Simulation summary

DFT (PBEsol) predicts that CuAgO [Cmme] (remark: doubtful: it relaxed to a cell whose proportions differ from the given one's by over 8%) has an energy of formation of -0.27 eV per atom.
WC predicts that CCr₂NNb₂ [P4mm] (remark: doubtful: it includes the strain energy of another functional's geometry) has an energy of formation of -0.71 eV per atom.
DFT (PBEsol) predicts that ordered Zn₀.₇₅Cd₀.₂₅S [P-43m] has an energy of formation of -0.77 eV per atom.
DFT (LDA) predicts that Sr4Al3GaSi4H4 [P3m1] (remark: doubtful: it includes the strain energy of another functional's geometry) has an energy of formation of -0.58 eV per atom.
WC predicts that Al5As2PSb2 [C2] (remark: doubtful: it includes the strain energy of another functional's geometry) has an energy of formation of -0.33 eV per atom.
MACE-MPA-0+D3(BJ) (machine-learned potential) predicts that ordered InTe₀.₂₅Se₀.₃₇₅S₀.₃₇₅ [P3m1] has an energy of formation of -0.46 eV per atom.
DFT (PBEsol) gives ordered Mg₀.₂₅Cd₀.₇₅O [P3m1] an energy of formation of -1.41 eV per atom.
DFT (PBE) predicts that Remeika phase Ca₃Rh₄Sn₁₃ (remark: doubtful: it includes the strain energy of another functional's geometry) has an energy of formation of -0.49 eV per atom.